Al₄InP₃As₂ (space group Cm), substitutional C impurity at the P site (next to 4 Al), on 1 of 9 sublattice sites
functional: DFT-PBE
a: 6.842 angstrom
unit-cell parameter b: 3.954 angstrom
lattice constant c: 16.54 angstrom
doped-site bond distance d_avg, averaged over the 4 nearest neighbours: 2.033 angstrom
volumetric strain based on volume per atom: -3.501 %

Sn₂PdAg₅ (space group Pmm2)
functional: DFT (LDA)
cell volume per atom: 17.1 Å^3/atom

wurtzite ZnO (space group P63mc)
functional: PBE+D4
calculated smallest direct gap: 0.802 eV
expt.: band gap = 3.2 eV (wurtzite)

ZrN, (10-10) film, about 8 Å thick, with Nb for the outermost Zr
functional: DFT (LDA)
work function φ: 3.82 eV

rock-salt LiCl (space group Fm-3m), S substituting for Cl, 1 in 27
functional: DFT-PBEsol
a: 5.076 angstrom
doped-site bond distance d_avg, averaged over the 6 nearest neighbours: 2.550 angstrom
volumetric strain based on volume per atom: 0.196 %

CuAu₂Pt₃, (100) thin film, slab thickness of about 9 Å, indexed in the ordered cell, Au atoms nearest the surface replaced with Ni
functional: DFT-PBE
spin polarization near the Fermi level: -44.91 %
largest atomic spin magnetic moment: 0.888 μB

4H-Ag (space group P63/mmc), (0001) surface, 11.7 Å film
functional: DFT (r2SCAN)
electronic density of states near the Fermi level (within about 0.2 eV): 0.278 states/eV per atom

PdRb₂C₂ (space group P-3m1), (11-20) face, 10.7-Å-thick slab
functional: DFT-PBEsol
CBM depth below vacuum: 1.21 eV

SiO₂ (silica) (space group C2), neutral O vacancy defect (site 4 of 5), O-rich limit, 36-atom supercell
functional: SevenNet-l3i5 (machine-learned potential)
formation energy E_f: 5.95 eV

rock-salt TiC (space group Fm-3m), (110) surface, 9.1 Å film
functional: rSCAN
electronic density of states near the Fermi level (within about 0.2 eV): 0.334 states/eV per atom

Ag₂Li (space group P2/m), (001) face, 13.5-Å-thick slab
functional: optB86b-vdW
work function φ: 3.53 eV

HfZrNi2Sn2 (space group R3m), (11-20) surface, 4.2 Å film
functional: DFT (LDA)
CBM depth below vacuum: 4.11 eV

PbGe₃STe₃ (space group Pm)
functional: GW (G0W0 from PBE)
calculated band-gap energy: 0.44 eV

ordered Si₀.₅Ge₀.₅ (space group Ama2), (100) face, H-passivated thin film, t = 9.8 Å
functional: DFT-PBEsol
ionisation energy: 4.47 eV

PtCu5 (space group C2/m)
functional: DFT (r2SCAN)
cell volume per atom: 12.2 Å^3/atom

scheelite-type zirconium germanate, (001) face, 10.5-Å-thick slab
functional: PET-OMat-S (machine-learned potential)
surface energy per unit area: 0.85 J/m²

2H-tungsten ditelluride, freestanding sheet, 2-layer
functional: optB88-vdW
calculated smallest direct gap: 0.928 eV

theta-aluminum oxide (space group C2/m), (100) face, 17.4-Å-thick slab
functional: hybrid DFT (HSE06)
calculated smallest direct gap: 6.157 eV
expt.: bulk Al2O3 (α, R-3c): band gap = 8.8 eV (direct)

IrTe₂ (iridium ditelluride) (space group C2/m), (010) face, 6.0-Å-thick slab
functional: MACE-MPA-0 (machine-learned potential)
surface energy per unit area: 0.83 J/m²

IrZr₂ (space group I4/mcm), neutral Zr-on-Ir antisite, 24 atoms per supercell
functional: DFT-PBEsol
electronic density of states near the Fermi level (within about 0.4 eV): 1.170 states/eV per atom

TiZrHfN₃ (space group Imm2), neutral N vacancy defect (site 3 of 3), 30 atoms per supercell, pure elements as reference
functional: SCAN
remark: doubtful: it includes the strain energy of another functional's geometry
formation energy E_f: 3.52 eV

VTaN₂ (space group Imm2), (100) face, 4.3-Å-thick slab
functional: MACE-MPA-0 (machine-learned potential)
surface energy per unit area: 2.09 J/m²

Al₃Ag (space group P-6m2), (11-20) face, 4.3-Å-thick slab
functional: DFT (r2SCAN)
remark: doubtful
electronic density of states near the Fermi level (within about 0.2 eV): 0.320 states/eV per atom

Al₅GaN₆ (space group P31m)
functional: DFT-PBE
a: 5.442 angstrom
lattice constant c: 5.061 angstrom

Nb₂Zr₂SrBa₂O₁₂ (space group R-3m)
functional: DFT-PBE
remark: doubtful: it includes the strain energy of another functional's geometry
E_mix (ref. Sr₃Zr₂Nb₂O₁₂ and Ba₃Zr₂Nb₂O₁₂, both R-3m): -2.009 meV/atom

ordered Sn₀.₅Ge₀.₅ (space group P6₃mc)
functional: DFT-PBEsol
electronic density of states near the Fermi level (within about 0.4 eV): 0.084 states/eV per atom

Sn₃ZrSe₈ (space group P-3m1)
functional: PET-OMat-S+D3(BJ) (machine-learned potential)
remark: without LO-TO splitting
highest-frequency Γ mode without LO–TO splitting: 244 1/cm

CuSeS (space group Pca2₁)
functional: DFT-PBE
calculated band-gap energy: 0.00 eV
expt.: CuSeS (phase not stated): band gap = 0 eV (a metal, no gap)

GaPO4 (space group C2221), (110) surface, 9.9 Å film
functional: PBE+D3
ionisation energy: 8.10 eV

ThCr2Si2-type BaRh2As2 (space group I4/mmm), (101) surface, 3.8 Å film
functional: DFT (r2SCAN)
work function φ: 4.31 eV

AlGaSc₂O₆ (space group R3), neutral Al vacancy defect, 40 atoms per supercell
functional: r²SCAN+rVV10
net magnetic moment of the simulation cell (spin only): 3 μB
largest atomic spin magnetic moment: 0.491 μB

NiRuGeSi (space group P2₁), (100) face, 9.4-Å-thick slab
functional: DFT-PBE
work function φ: 4.27 eV